DFT results

Ti6RhCu (I4/mmm), (100) surface, 10.6 Å film by HSE → average DOS within approximately ±0.2 eV of the Fermi level 0.707 states/eV per atom
(100)-oriented Zr3Se surface (#82), 11.0 Å thick layer by r2SCAN+D3(BJ) → average DOS within approximately ±0.2 eV of the Fermi level 0.989 states/eV per atom
indium disilicate (#12), Rh(Si) center, 1 of 6 replaced by DD-PBE0 → theoretical largest eigenvalue gap in the neighborhood of the Fermi level 4.045 eV, theoretical energy separation between the highest filled and lowest empty states 4.045 eV, total spin magnetic moment of the cell 1 Bohr magnetons, largest local magnetic moment (spin contribution) 0.536 Bohr magnetons
MgTaPt2, (110)-cut slab, around 12 Å in thickness by GGA-PBEsol → lattice constant a 4.044 Å, b 7.658 Å, mean nearest-neighbor separation 2.748 Å, geometric thickness (center to center of the outermost atoms) 10.88 Å